DFT results

1. S4 Sn1 Ti1 in Imma, no. 74, -4.5% biaxial strain in the (001) plane: DFT-PBE longest Sn–X distance (X = first-shell neighbor) 2.666 Å, lattice strain Δd/d_0 of the (001) planes 3.913 %
2. La2IrSn4 in Amm2, +1% biaxial strain in the (010) plane: DFT-PBEsol longest Sn–X distance (X = first-shell neighbor) 3.315 Å, lattice strain Δd/d_0 of the (010) planes -0.857 %
3. Hf2 O6 Pb1 Sn1 in Amm2, no. 38, -1% biaxial strain in the (010) plane: DFT (r2SCAN) longest Sn–X distance (X = first-shell neighbor) 2.149 Å, lattice strain Δd/d_0 of the (010) planes 0.771 %
4. SnPtSe4 in P2/c, -2.4% uniaxial strain along [010]: rev-vdW-DF2 longest Sn–X distance (X = first-shell neighbor) 2.758 Å, mean transverse strain ε_trans 1.453 %
5. Hf1 N4 Sn1 Zn2 in Pc, no. 7, at 16 GPa: DFT-PBE longest Sn–X distance (X = first-shell neighbor) 2.042 Å, relative volume change -9.080 %
6. Ba1 O6 Sn1 Zr2 in Pmm2, no. 25: DFT-PBE longest Sn–X distance (X = first-shell neighbor) 2.414 Å
7. Pb2ZrSnO6 in Amm2, +2% biaxial strain in the (001) plane: DFT-PBEsol longest Sn–X distance (X = first-shell neighbor) 2.119 Å, lattice strain Δd/d_0 of the (001) planes -1.457 %
8. BaSnP2O8 in C2/m, -3% uniaxial strain along [010]: DFT-PBE longest Sn–X distance (X = first-shell neighbor) 2.067 Å, mean transverse strain ε_trans 1.226 %
9. SnGeSi2O8 in P2/m, +3% uniaxial strain along [010]: DFT-PBE longest Sn–X distance (X = first-shell neighbor) 2.094 Å, mean transverse strain ε_trans -0.929 %
10. S1 Se1 Sn2 in Amm2, no. 38: rVV10 longest Sn–X distance (X = first-shell neighbor) 3.020 Å
11. C3 Si2 Sn1 in Cm, no. 8, -0.75% biaxial strain in the (001) plane: DFT-PBE longest Sn–X distance (X = first-shell neighbor) 2.166 Å, lattice strain Δd/d_0 of the (001) planes 0.227 %
12. O4 Si1 Sn1 in Cmmm, no. 65, at 2 GPa: DFT-PBE longest Sn–X distance (X = first-shell neighbor) 2.093 Å, relative volume change -0.890 %